Calculated properties

Calculations on Ba2SnO2Te2 (P21/m, No. 11) with LAK yield a volume of 34.0 Å³ per atom.
With PBEsol, we obtain for Fe5Pt4Co (P4/mmm) a density of states within about 0.2 eV of the Fermi level of 0.774 states/eV per atom, a spin polarisation near the Fermi level of -46.35 %, a shear modulus (Hill average) of 103.9 GPa, a Young's modulus (Hill average) of 270.5 GPa, an elastic constant C11 of 412.3 GPa and an elastic constant C12 of 94.28 GPa.
With r2SCAN, we obtain for TaNb2SiC4 (P3m1) (P3m1 order with 10% unlike pairs) an energy of formation of -0.06 eV per atom.
Calculations on C7H7Cl2CuN7 (P-1) (at 3 GPa) with rVV10 yield a theoretical band gap of 0.54 eV.
Calculations on Mg3Cd5S8 (R3m, No. 160) with r2SCAN-L (remark: doubtful: it includes the strain energy of another functional's geometry) yield an energy of formation of -1.08 eV per atom.
Calculations on TiSn3SSe7 (P3m1) (+0.75% biaxial strain in the (0001) plane) with HSE06+D3 yield a theoretical smallest direct gap of 1.009 eV, an energy relative to the unstrained cell of 1.131 meV/atom and a mean in-plane stress, positive in tension of 1.001 GPa.
With PBEsol, we obtain for Ta2VPd9 (P4/mmm, No. 123) an energy of formation of -0.36 eV per atom.
With PBEsol, we obtain for Hf5Ga4 (P63/mcm, No. 193) an energy of formation of -0.49 eV per atom.
With PBEsol, we obtain for Mg3Cd2HgSe6 (P3m1) an elastic constant C13 of 36.03 GPa, an elastic constant C33 of 74.59 GPa, an elastic constant C44 of 12.57 GPa, a Poisson's ratio (Hill average) of 0.368, a longitudinal speed of sound in a polycrystal of 3.734 km/s and a transverse speed of sound in a polycrystal of 1.705 km/s.
Calculations on ScAl3N4 (Amm2) (Amm2 order) with r2SCAN yield a median energy of the optical transitions of 7.821 eV.
Calculations on V2Cu3Pd3 (Fmmm, No. 69) with PBEsol yield a volume of 13.3 Å³ per atom.
Calculations on Hf2NbSe2Te4 (P3m1, No. 156) (+4.5% biaxial strain in the (0001) plane) with r2SCAN+D3(BJ) yield a density of states within about 0.2 eV of the Fermi level of 0.392 states/eV per atom, an energy relative to the unstrained cell of 34.55 meV/atom and a mean in-plane stress, positive in tension of 4.376 GPa.